DFT results

NbCrS₄ (P-6m2, #187), +1% biaxial strain in the (0001) plane by DFT-PBE (remark: doubtful) => N(E) within ~0.2 eV of E_F 0.522 states/eV per atom
Pb2TeS (Imma), on the lattice of In2TeS by DFT-PBEsol => N(E) within ~0.2 eV of E_F 0.261 states/eV per atom
Mo₄W₃Al (P2, #3), +1.2% shear strain between [010] and [100] by DFT-r2SCAN => N(E) within ~0.2 eV of E_F 0.512 states/eV per atom, energy relative to the unstrained structure 0.787 meV/atom, shear stress τ 1.343 GPa
ReWS₃Se, two-dimensional crystal by DFT-PBEsol => N(E) within ~0.2 eV of E_F 0.480 states/eV per atom
Heusler SnNi₂Li by DFT-PBEsol => N(E) within ~0.2 eV of E_F 0.611 states/eV per atom, mean Fermi speed 5.323 10⁵ m/s, G_Hill 29.36 GPa, VRH Young's modulus 81.73 GPa, C11 131.1 GPa, C12 122.9 GPa
Pb₂Hg₂Mn (Fmmm, #69) by DFT-PBEsol => N(E) within ~0.2 eV of E_F 0.616 states/eV per atom, spin polarization near the Fermi level -12.32 %, maximum local spin moment 2.826 Bohr magnetons
beta′-AgMg, +3% uniaxial strain along [110] by DFT-PBE => N(E) within ~0.2 eV of E_F 0.283 states/eV per atom, mean Fermi speed 12.54 10⁵ m/s, energy relative to the unstrained structure 3.956 meV/atom, uniaxial stress (tension positive) 2.462 GPa
Nb₂TaCO₂ (Cm, #8), on the lattice of TaNb2CN2 by AM05 => N(E) within ~0.2 eV of E_F 0.496 states/eV per atom
Eu₃O₂S (P-3m1, #164) by DFT-PBEsol => N(E) within ~0.2 eV of E_F 1.418 states/eV per atom, spin polarization near the Fermi level 90.99 %, maximum local spin moment 6.559 Bohr magnetons
Ba2AuSbS4 (Pmmm) by DFT-r2SCAN => N(E) within ~0.2 eV of E_F 0.205 states/eV per atom
ordered In₀.₇₅Ga₀.₂₅Sb (P3m1, #156), +1.5% biaxial strain in the (0001) plane by DFT-PBEsol (remark: doubtful) => N(E) within ~0.2 eV of E_F 0.037 states/eV per atom
SnAuLi₂ (F-43m, #216) by r2SCAN+D3(BJ) => N(E) within ~0.2 eV of E_F 0.240 states/eV per atom, mean Fermi speed 10.94 10⁵ m/s